Computed values

When the reaction O-WF5* + Si2H6 → O-WHF4* + SiH2(SiH3)F (ligand swap with a co-reactant; following O-H* + WF6 → O-WF5* + HF; the grafted W is bonded to one O of the surface) on α-cristobalite SiO2(101) with 4.9 single silanols per nm² (1.63 nm² cell) is calculated with r2SCAN+rVV10, the zero-point vibrational energy (ZPVE) correction to the barrier height, measured from the adsorbed state is 0.04 eV, the ZPE correction to the transition state energy, referenced to the separated reactants is 0.07 eV, the zero-point energy correction to the adsorption energy before reaction is 0.04 eV and the zero-point energy correction to the reaction energy from the separated reactants to the separated products is 0.05 eV. When an O atom (bonded to 1 Ga and 2 Zn; 3.11 Å from the defect) at interstitial H (charge -1; as H on metal; nearest metals Zn at 1.6 Å, Zn at 1.7 Å, In at 2.3 Å, Ga at 3.3 Å and Zn at 3.5 Å) in low-density non-crystalline InGaZnO<sub>4</sub> (mass density 5.53 g/cm³) is calculated with r2SCAN (remark: such values missed their lab check; a learned potential made the glass; usually not the lowest form at this charge), the electric quadrupole coupling constant C_Q of the O-17 nucleus is 3.74 MHz and the electric-field-gradient (EFG) asymmetry η is 0.80.